With hybrid DFT (HSE06), we obtain for HgMnSeTe (Cm) a formation energy of -0.57 eV/atom.

Calculations on CuAgBaSi (R3m) with WC (remark: doubtful: it includes the strain energy of another functional's geometry) yield a formation energy of -0.22 eV/atom.

Calculations on InYSc6O12 (R-3) with TPSS (remark: doubtful: it includes the strain energy of another functional's geometry) yield a formation energy of -3.31 eV/atom.

With hybrid DFT (HSE06), we obtain for AlZn2Au3 (Cmmm) a formation energy of -0.29 eV/atom.

With DFT (r2SCAN), we obtain for V3CrW2 (Amm2) (remark: doubtful: the reference from which the result counts may be unsound) a formation energy of -0.01 eV/atom.

Calculations on SnBi2CaO6 (R3) with r2SCAN+D3(BJ)-ATM (remark: doubtful: it includes the strain energy of another functional's geometry) yield a formation energy of -1.89 eV/atom.

Calculations on Au3Sr2BaO6 (C2/m) with DFT-PBEsol yield a formation energy of -1.42 eV/atom.

Calculations on Hf3SnCGe3 (P3m1) with DFT (r2SCAN) yield a formation energy of 0.42 eV/atom.

With TM, we obtain for MoNbVP3 (R3) (remark: doubtful: it includes the strain energy of another functional's geometry) a formation energy of -0.88 eV/atom.

Calculations on RbAg2PS4 (I-42m) with DFT (r2SCAN) yield a formation energy of -0.61 eV/atom.

Calculations on ScTiPd2 (P4/mmm) with DFT-PBEsol yield a formation energy of -0.67 eV/atom.

With PET-MAD-S 1.6 (machine-learned potential), we obtain for Ge2BiSbTe5 (Cm) a formation energy of -0.08 eV/atom.

With PET-OMAD-S (machine-learned potential), we obtain for Zn5MgSe6 (P3m1) a formation energy of -0.75 eV/atom.

Calculations on LuMoN3 (Ama2) with PET-OMat-S (machine-learned potential) yield a formation energy of -1.00 eV/atom.

Calculations on NiCaAsN (P4/nmm) with PET-OMat-S (machine-learned potential) yield a formation energy of -0.67 eV/atom.

Calculations on MoTiV2Si4 (Pmm2) with DFT-PBEsol yield a formation energy of -0.42 eV/atom.

Calculations on HfPtCu2 (P4/mmm) with DFT-PBEsol yield a formation energy of -0.32 eV/atom.

With DFT-PBEsol, we obtain for RbNaIn2Br4 (P2/m) a formation energy of -1.19 eV/atom.

With vdW-DF-cx, we obtain for K4NaLi3S2Se2 (Fmm2) a formation energy of -1.34 eV/atom.

Calculations on CaAl2Ge2O8 (P-3) with SevenNet-l3i5 (machine-learned potential) yield a formation energy of -2.46 eV/atom.

With DFT (r2SCAN), we obtain for TaNbN2 (Pmma) a formation energy of -1.28 eV/atom.

With DFT-PBEsol, we obtain for ZnRhZrMg (F-43m) a formation energy of -0.45 eV/atom.

With DFT (r2SCAN), we obtain for chalcopyrite SnCdSb2 a formation energy of -0.09 eV/atom.

Calculations on Ta2KCsO6 (Fm-3m) with DFT-PBEsol yield a formation energy of -2.63 eV/atom.